compound  theory  200 °C forward rate constant per site at unit coverages, log10(k/s⁻¹)  300 °C forward rate constant per site at unit coverages, log10(k/s⁻¹)  400 °C forward rate constant per site at unit coverages, log10(k/s⁻¹)  log10 of the reverse rate constant in s⁻¹ at 300 °C, per site at unit coverages
surface reaction Al(CH3)(ads) + H(ads) → Al(ads) + CH4(ads) on Mo(111)  harmonic transition-state theory on RPBE//rev-vdW-DF2  4.8  6.3  7.3  5.5